Computed values

Task: estimate the DFT-PBE result for the Hg2ZnTe3 (0 1 0) surface (space group Imm2) (d_slab = 20.6 Å).
Answer: mean distance to the closest neighbouring atom 2.739 Å, film thickness (nucleus to nucleus) 18.54 Å and separation of the closest pair of atoms 2.651 Å

Q: What does DFT-PBEsol give for a (001) slab of Cu2S (ca. 8 Å thick, outermost copper exchanged for silver)?
A: The mean distance to the closest neighbouring atom is 2.290 Å, the z_max − z_min of the atomic positions is 7.166 Å and the shortest interatomic distance between a substituted site and the remainder of the film is 2.337 Å.

Task: estimate the PBE+D3(BJ) result for a two-dimensional crystal of ordered InSe0.5S0.5 (space group Cm) (1 monolayer).
Answer: mean distance to the closest neighbouring atom 2.578 Å, z_max − z_min of the atomic positions 5.471 Å, a 3.952 Å and unit-cell parameter b 20.49 Å

Q: What does DFT-PBEsol give for the TiCoSi (0 1 0) surface (space group Pnma) (d_slab = 5.5 Å)?
A: The mean distance to the closest neighbouring atom is 2.343 Å, the film thickness (nucleus to nucleus) is 3.879 Å and the separation of the closest pair of atoms is 2.274 Å.

Q: What does DFT-PBEsol give for the ordered PtGe0.5Si0.5 (1 0 0) surface (space group Pmn21) (d_slab = 7.3 Å)?
A: The mean distance to the closest neighbouring atom is 2.401 Å, the film thickness (nucleus to nucleus) is 5.832 Å and the separation of the closest pair of atoms is 2.338 Å.

Task: estimate the DFT-PBE result for the Hf2ZrC3 (0 0 1) surface (space group Immm) (d_slab = 5.0 Å).
Answer: mean distance to the closest neighbouring atom 2.281 Å, film thickness (nucleus to nucleus) 3.235 Å and separation of the closest pair of atoms 2.251 Å

Task: estimate the DFT-PBE result for the ordered Hf0.5Zr0.5O2 (1 0 0) surface (space group I-4m2) (d_slab = 4.0 Å).
Answer: mean distance to the closest neighbouring atom 2.010 Å, film thickness (nucleus to nucleus) 3.856 Å and separation of the closest pair of atoms 1.955 Å

Q: What does PBE+D3(BJ) give for a two-dimensional crystal of 4Hc-TaSe2 (1 monolayer)?
A: The mean distance to the closest neighbouring atom is 2.601 Å, the z_max − z_min of the atomic positions is 3.365 Å and the a is 3.435 Å.

Task: estimate the DFT-PBE result for a (110) slab of InSb (ca. 12 Å thick, outermost antimony exchanged for phosphorus).
Answer: mean distance to the closest neighbouring atom 2.722 Å, z_max − z_min of the atomic positions 9.147 Å and shortest interatomic distance between a substituted site and the remainder of the film 2.585 Å

Task: estimate the DFT-PBE result for the ordered Mg0.75Zn0.25O (11-20) surface (space group R-3m) (d_slab = 4.5 Å).
Answer: mean distance to the closest neighbouring atom 2.051 Å, film thickness (nucleus to nucleus) 2.961 Å and separation of the closest pair of atoms 1.990 Å

Task: estimate the DFT-PBEsol result for the WRuP2 (0 1 0) surface (space group Pmn21) (d_slab = 17.4 Å).
Answer: mean distance to the closest neighbouring atom 2.414 Å, film thickness (nucleus to nucleus) 16.11 Å and separation of the closest pair of atoms 2.382 Å

Task: estimate the DFT-PBEsol result for the Na3In (1 0 0) surface (space group I4/mmm) (d_slab = 7.3 Å).
Answer: mean distance to the closest neighbouring atom 3.259 Å, film thickness (nucleus to nucleus) 5.536 Å and separation of the closest pair of atoms 3.177 Å

Q: What does PBE+D3(BJ) give for a sheet of MoReS2Te2 (space group Cm) (2 layers)?
A: The mean distance to the closest neighbouring atom is 2.485 Å, the z_max − z_min of the atomic positions is 10.55 Å and the mean spacing of neighbouring layers is 6.620 Å.

Q: What does DFT-PBE give for the Y2O3 (0001) surface (space group R-3c) (d_slab = 5.1 Å)?
A: The mean distance to the closest neighbouring atom is 2.107 Å, the film thickness (nucleus to nucleus) is 3.737 Å and the separation of the closest pair of atoms is 2.066 Å.

Task: estimate the DFT-PBEsol result for the ordered Ta0.5Nb0.5 (1 1 0) surface (space group Pm-3m) (d_slab = 7.0 Å).
Answer: mean distance to the closest neighbouring atom 2.778 Å, film thickness (nucleus to nucleus) 4.564 Å and separation of the closest pair of atoms 2.746 Å

Q: What does DFT-PBEsol give for the (100) surface of Ag2AlGaAs2I2 (space group C2) (15.3 Å film)?
A: The mean distance to the closest neighbouring atom is 2.498 Å, the film thickness (nucleus to nucleus) is 13.72 Å and the separation of the closest pair of atoms is 2.349 Å.

Q: What does DFT-PBEsol give for the (10-10) surface of Mn2P (space group P-62m) (20.8 Å film)?
A: The mean distance to the closest neighbouring atom is 2.286 Å, the film thickness (nucleus to nucleus) is 19.36 Å and the separation of the closest pair of atoms is 2.217 Å.

Q: What does DFT-PBEsol give for the (11-20) surface of La2YLuO6 (space group P3m1) (5.6 Å film)?
A: The mean distance to the closest neighbouring atom is 2.179 Å, the film thickness (nucleus to nucleus) is 4.517 Å and the separation of the closest pair of atoms is 1.993 Å.

Q: What does DFT-PBEsol give for a (010) slab of Cd2SnO4 (ca. 10 Å thick, outermost cadmium exchanged for zinc)?
A: The mean distance to the closest neighbouring atom is 2.039 Å, the z_max − z_min of the atomic positions is 8.109 Å and the shortest interatomic distance between a substituted site and the remainder of the film is 1.910 Å.

Task: estimate the DFT-PBEsol result for the (010) surface of Pd2GeSi (space group P21/m) (3.5 Å film).
Answer: mean distance to the closest neighbouring atom 2.385 Å, film thickness (nucleus to nucleus) 3.022 Å and separation of the closest pair of atoms 2.346 Å

Task: estimate the DFT-PBEsol result for the bcc Ta (1 1 0) surface (d_slab = 7.0 Å).
Answer: mean distance to the closest neighbouring atom 2.786 Å, film thickness (nucleus to nucleus) 4.501 Å and separation of the closest pair of atoms 2.786 Å

Q: What does DFT-PBEsol give for the NiAs-type VP (10-10) surface (space group P63/mmc) (d_slab = 8.0 Å)?
A: The mean distance to the closest neighbouring atom is 2.327 Å, the film thickness (nucleus to nucleus) is 7.186 Å and the separation of the closest pair of atoms is 2.285 Å.

Task: estimate the DFT-PBEsol result for the ordered Hf0.5Ti0.5O2 (0 1 0) surface (space group Pc) (d_slab = 14.8 Å).
Answer: mean distance to the closest neighbouring atom 1.889 Å, film thickness (nucleus to nucleus) 14.26 Å and separation of the closest pair of atoms 1.768 Å

Task: estimate the DFT-PBEsol result for the FeB-type TiSi (1 0 0) surface (space group Pnma) (d_slab = 12.9 Å).
Answer: mean distance to the closest neighbouring atom 2.448 Å, film thickness (nucleus to nucleus) 11.29 Å and separation of the closest pair of atoms 2.365 Å